Task: estimate the r²SCAN+rVV10 with HSE06 band edges result for the S self-interstitial (S_i) in cubic ordered Mg0.25Cd0.75S [P-43m].
Answer: (+2/+1) CTL above the VBM 0.29 eV, (+2/+1) CTL below the CBM 2.40 eV, (+1/0) CTL above the VBM 0.64 eV and (+1/0) CTL below the CBM 2.06 eV

Task: estimate the r²SCAN with HSE06 band edges result for a Cu-on-Y antisite defect (Cu_Y) in monoclinic CuYSe2 [P2/m] (crystallographic site 1a located at 0, 0, 0) (remark: further charges may be stable).
Answer: (0/−1) CTL above the VBM 0.10 eV, (0/−1) CTL below the CBM 1.51 eV, (−1/−2) CTL above the VBM 0.29 eV and (−1/−2) CTL below the CBM 1.32 eV

Task: estimate the r²SCAN with HSE06 band edges result for an Al vacancy defect (Vac_Al) in rhombohedral Al4C3 [R-3m] (6c lattice site at (0, 0, 0.29) in reduced coordinates).
Answer: (−2/−3) CTL above the VBM 1.67 eV and (−2/−3) CTL below the CBM 0.49 eV

Q: What does r²SCAN with HSE06 band edges give for a Se vacancy defect (Vac_Se) in orthorhombic Ag2PSe3 [P212121] (crystallographic site 4a located at 0.24, 0.2, 0.79)?
A: The (0/−2) CTL above the VBM is 1.29 eV and the (0/−2) CTL below the CBM is 0.58 eV.

Q: What does r²SCAN with HSE06 band edges give for N-site C (C_N) in orthorhombic WMg3N4 [Pmn21] (4b position, fractional coordinates 0.23, 0.68, 0.6, optimal growth conditions for forming the defect)?
A: The ΔHf (EF = E_VBM + Eg/2) is 1.79 eV.

Task: estimate the r²SCAN with HSE06 band edges result for Si-site Al (Al_Si) in tetragonal Ga3Cu3SiSe8 [P-4] (growth conditions most conducive to defect formation).
Answer: ΔHf (EF = E_VBM + Eg/2) -0.31 eV

Q: What does hybrid DFT (HSE06) give for monoclinic CrPSe3S(111) surface [C2/m] (outermost layer Se, subsurface CrS, from the bulk band edges)?
A: The CBM depth below vacuum is 4.61 eV.

Task: estimate the r²SCAN+rVV10 result for the (001) surface of CdZn3Se4 [P-4m2] (ending in half a plane of Zn over Se, Zn, Se and Cd, from the bulk band edges).
Answer: VBM depth below vacuum 5.72 eV

Task: estimate the r²SCAN with HSE06 band edges result for Mg-site Li (Li_Mg) in orthorhombic ZnMg2O3 [Cmc21] (remark: further charges may be stable).
Answer: luminescence band width at 300 K for capture of an electron by the defect with charge 0 0.59 eV

Task: estimate the DFT (r2SCAN) result for the (100) surface of V2P [Pnma] (ending in V over 2 P).
Answer: electron work function 3.41 eV

Q: What does DD-RSH-CAM give for Se-site Sb (Sb_Se) in triclinic GaSe2 [P1] (crystallographic site 1a located at 0.4, 0.49, 0.43)?
A: The (+1/0) CTL above the VBM is 0.93 eV, the (+1/0) CTL below the CBM is 0.87 eV, the (0/−1) CTL above the VBM is 1.13 eV and the (0/−1) CTL below the CBM is 0.67 eV.

Task: estimate the r²SCAN with HSE06 band edges result for Zr on Lu's site in Lu2O3 [Ia-3] (site 8a at 0 0 0) (remark: further charges may be stable).
Answer: zero-phonon line (ZPL) for hole capture at q = 0 4.38 eV, E_rel (h⁺ capture at q = 0) 0.97 eV, mean phonon energy ħω for hole capture at q = 0 63 meV, lower bound on the Huang–Rhys factor S for hole capture in charge state 0 15.3, classical barrier ΔEb for non-radiative hole capture in the 0 charge state 2.99 eV and PL peak position for radiative hole capture by the 0 charge state 3.41 eV